Simulation summary

C<sub>12</sub>H<sub>10</sub>Hg (P2<sub>1</sub>/c)
functional: r²SCAN+rVV10 shifted to the HSE06 gap
refractive index at long wavelengths: 1.89
electronic permittivity: 3.59
refractive index at 589 nm: 1.95
birefringence at long wavelengths: 0.236
birefringence at 589 nm: 0.264
Abbe number: 22

PbK<sub>2</sub>RbCl<sub>5</sub> (Immm)
functional: r²SCAN shifted to the HSE06 gap + spin-orbit coupling
refractive index at long wavelengths: 1.72
electronic permittivity: 2.96
refractive index at 589 nm: 1.78
birefringence at long wavelengths: 0.097
birefringence at 589 nm: 0.151
Abbe number: 13

Ga<sub>2</sub>CoTeO<sub>8</sub> (Cmmm)
functional: r²SCAN+U shifted to the HSE06 gap
refractive index at long wavelengths: 2.29
electronic permittivity: 5.27
refractive index at 589 nm: 2.49
birefringence at long wavelengths: 0.362
birefringence at 589 nm: 0.586
onset of direct absorption at 1 per μm: 2.59 eV

CuLiNa<sub>3</sub>TeO<sub>6</sub> (C2)
functional: r²SCAN shifted to the HSE06 gap
refractive index at long wavelengths: 1.74
electronic permittivity: 3.01
refractive index at 589 nm: 1.76
birefringence at long wavelengths: 0.107
birefringence at 589 nm: 0.121
Abbe number: 42

YNaTe<sub>2</sub> (R-3m)
functional: r²SCAN shifted to the HSE06 gap + spin-orbit coupling
refractive index at long wavelengths: 2.57
electronic permittivity: 6.59
refractive index at 589 nm: 2.87
birefringence at long wavelengths: 0.158
birefringence at 589 nm: 0.281
onset of direct absorption at 1 per μm: 2.68 eV

Cr<sub>3</sub>RbSe<sub>3</sub> (P6<sub>3</sub>/m)
functional: r²SCAN shifted to the HSE06 gap
refractive index at long wavelengths: 2.69
electronic permittivity: 7.22
refractive index at 589 nm: 2.46
birefringence at long wavelengths: 0.419
birefringence at 589 nm: 0.485
onset of direct absorption at 1 per μm: 1.67 eV

Ag<sub>2</sub>LiBr<sub>3</sub> (Cc)
functional: r²SCAN+rVV10 shifted to the HSE06 gap
refractive index at long wavelengths: 1.87
electronic permittivity: 3.50
refractive index at 589 nm: 1.92
birefringence at long wavelengths: 0.017
birefringence at 589 nm: 0.020
Abbe number: 21

Nb<sub>2</sub>Sb<sub>2</sub>S<sub>7</sub> (Imm2)
functional: r²SCAN+rVV10 shifted to the HSE06 gap
refractive index at long wavelengths: 3.52
electronic permittivity: 12.4
refractive index at 589 nm: 3.73
birefringence at long wavelengths: 0.582
birefringence at 589 nm: 1.791
onset of direct absorption at 1 per μm: 1.04 eV